First-principles data

When the F_O defect in monoclinic K6Si2O7 in P21/c, #14 (4e (0.01, 0.21, 0.43)) is calculated with r2SCAN with HSE06 band edges, the N_unpaired (q = +1) is 0.00, the N_unpaired (q = 0) is 1 and the N_unpaired (q = -1) is 0.00.
When the Li_Zn defect in wurtzite-stannite copper zinc tin sulphide is calculated with r2SCAN with HSE06 band edges, the (-1/0) level relative to the valence band maximum is 0.07 eV and the (-1/0) level's depth below the conduction band minimum is 1.15 eV.